Simulation summary

## Ti₂SbS₆ (space group No. 12)
r2SCAN+rVV10 results
vertical distance between the top and bottom atoms of a layer: 2.91 Å
strain ε of the layer when freed from the bulk: 0.0 %
bulk layer spacing d: 5.94 Å
shortest interlayer contact: 3.47 Å

## ordered crystalline InGaZnO₄, neutral vacancy on the oxygen sublattice (V_O) (on the site with bonds of Zn 1.98, In 2.15, In 2.17, In 2.17 Å), neutral charge state
RPA+ on HSE06's orbitals results
remark: this method missed its lab check
formation energy relative to ½ O₂(g): 4.66 eV

## Cu₆SnWSe₈ (space group No. 216), niobium at the tungsten position (Nb_W)
r2SCAN with HSE06 band edges results
(0/-) CTL above the VBM: 0.17 eV
(0/-) CTL below the CBM: 0.88 eV

## 1T-PtTe₂, dilute solid solution of aluminum
r2SCAN+rVV10 results
remark: it replaces Pt
enthalpy of solution at saturation: 0.00 eV
solute relaxation volume: 3.7 Å³ per solute atom